compound & symmetry & case & theory & ΔEf [eV per atom] & observed \\
\hline
LiO4Re & P3121, no. 152 & - & DFT (r2SCAN) & -1.98 & LiO4Re (phase not stated): formation enthalpy -1.831 eV/atom (298 K) \\
Al4BeP4Se & Pmn21, no. 31 & - & DFT (r2SCAN) & -0.77 & - \\
Mg29O40Sc2Zn8 & Pmm2, no. 25 & - & DFT (r2SCAN) & -2.71 & - \\
SiTe3 & Pnma, no. 62 & - & r²SCAN+rVV10 & 0.01 & - \\
Mg3Pb3Y2 & P63/mcm, no. 193 & - & DFT (r2SCAN) & -0.40 & - \\
L21 Co2MnTi & - & - & DFT (r2SCAN) & -0.38 & - \\
Hg2N3S2Sc6 & P-3m1, no. 164 & - & DFT (r2SCAN) & -1.70 & - \\
As5BiO30Ta6 & P1, no. 1 & - & r²SCAN+rVV10 & -2.17 & - \\
BiNaO6Ti2 & I4mm, no. 107 & - & DFT (r2SCAN) & -2.64 & - \\
Al3AsCa11Ga8MgN36Si12 & P1, no. 1 & - & DFT (r2SCAN) & -1.21 & - \\
Cu3Nd4Sb8 & P-42m, no. 111 & - & DFT (r2SCAN) & -0.82 & - \\
Mg4O32PbSn3Te2Zn14 & C2, no. 5 & - & hybrid DFT (HSE06) & -1.64 & - \\
AlNaO2 & Pna21, no. 33 & - & DFT (r2SCAN) & -2.81 & formation enthalpy -1135.1 kJ/mol (298 K) \\
Al4As9Ga2In3 & Imm2, no. 44 & - & DFT (r2SCAN) & -0.50 & - \\
NiPt3Zn4 & I4/mmm & - & DFT (r2SCAN) & -0.52 & - \\
CsNb16Sb8Ta28 & P4/mmm, no. 123 & - & DFT (r2SCAN) & -0.09 & - \\
GdSc15O24 & Pm & - & DFT (r2SCAN) & -3.75 & - \\
Ru14B9 & P63/mmc & - & DFT (r2SCAN) & -0.25 & - \\
Cu2NiSiTe4 & I-42m, no. 121 & - & hybrid DFT (HSE06) & -0.21 & - \\
AlAu2Ti & Fm-3m, no. 225 & - & DFT (r2SCAN) & -0.46 & - \\
As35Ga18In17MnSe & Pm, no. 6 & - & r²SCAN+rVV10 & -0.39 & - \\
As5GaIn4 & I-4, no. 82 & - & r²SCAN+rVV10 & -0.37 & - \\
MgO4Zn3 & Cmcm, no. 63 & - & DFT (r2SCAN) & -1.92 & - \\
O6SrTeZr & P312, no. 149 & - & DFT (r2SCAN) & -2.53 & - \\
MgNi21In6N7 & R-3 & - & DFT (r2SCAN) & -0.15 & - \\
O2Ti & Pbca, no. 61 & - & DFT (r2SCAN) & -3.26 & O2Ti (phase not stated): formation enthalpy -944.7 kJ/mol (298 K) \\
TaNbB2 & Pmn21 & - & DFT (r2SCAN) & -0.86 & - \\
BaO6PbTi2 & I4mm, no. 107 & - & HSEsol & -2.89 & - \\
Ti4GaC3 & P63/mmc & - & DFT (r2SCAN) & -0.94 & - \\
Na2CaHfTe4 & P2/m & - & DFT (r2SCAN) & -1.28 & - \\
B2Co3Sc & P6/mmm, no. 191 & ISPIN = 1 & DFT (r2SCAN) & -0.45 & - \\
O6SnTi2 & C2/m, no. 12 & - & hybrid DFT (HSE06) & -2.65 & - \\